DFT results

DFT-LDA predicts that LiAg2Si in Fm-3m has a N(E) within ~0.2 eV of E$_{F}$ of 0.230 states/eV per atom and a Fermi-surface average of v$_{F}$ of 11.37 10⁵ m/s.
DFT (PBEsol) predicts that WC-type MoP has a N(E) within ~0.2 eV of E$_{F}$ of 0.384 states/eV per atom, a Fermi-surface average of v$_{F}$ of 6.292 10⁵ m/s, a direction-averaged ω$_{p}$ of 5.549 eV, an in-plane Drude plasma frequency of 5.259 eV, a Drude plasma energy ħω_p along the c axis of 6.089 eV and a product of resistivity and electron mean free path, averaged over directions of 11.04 10⁻¹⁶ Ω m².
DFT-LDA gives C1 Hf1 W1 in P3m1 a N(E) within ~0.2 eV of E$_{F}$ of 0.376 states/eV per atom, a Fermi-surface average of v$_{F}$ of 2.248 10⁵ m/s, a direction-averaged ω$_{p}$ of 1.602 eV, an in-plane Drude plasma frequency of 1.562 eV, a Drude plasma energy ħω_p along the c axis of 1.679 eV and a product of resistivity and electron mean free path, averaged over directions of 48.38 10⁻¹⁶ Ω m².
DFT (PBEsol) gives L12 MgAg3 in Pm-3m a N(E) within ~0.2 eV of E$_{F}$ of 0.279 states/eV per atom, a Fermi-surface average of v$_{F}$ of 12.61 10⁵ m/s, a direction-averaged ω$_{p}$ of 8.678 eV and a product of resistivity and electron mean free path, averaged over directions of 8.538 10⁻¹⁶ Ω m².
PBEsol+D3(BJ) predicts that hexagonal close-packed Zn (under biaxial strain of +2.4% in the (0001) plane) (remark: doubtful: the average over energy may be far from the value at the Fermi level itself, and can even change the other way) has a N(E) within ~0.2 eV of E$_{F}$ of 0.226 states/eV per atom.
r²SCAN+D3(BJ) predicts that TiNbCAs in P4/mmm has a N(E) within ~0.2 eV of E$_{F}$ of 0.528 states/eV per atom, a Fermi-surface average of v$_{F}$ of 5.674 10⁵ m/s, a G$_{Hill}$ of 114.6 GPa, a Hill Young's modulus E$_{H}$ of 287.3 GPa, an elastic stiffness coefficient c$_{11}$ of 359.5 GPa and an elastic stiffness coefficient c$_{12}$ of 163.5 GPa.
DFT (PBE) gives Al2 Lu1 in Fd$\bar{3}$m (using the YAl$_{2}$ cell parameters) a N(E) within ~0.2 eV of E$_{F}$ of 0.588 states/eV per atom.
WC gives Nb1 W3 in P4/mmm a N(E) within ~0.2 eV of E$_{F}$ of 0.379 states/eV per atom and a Fermi-surface average of v$_{F}$ of 7.908 10⁵ m/s.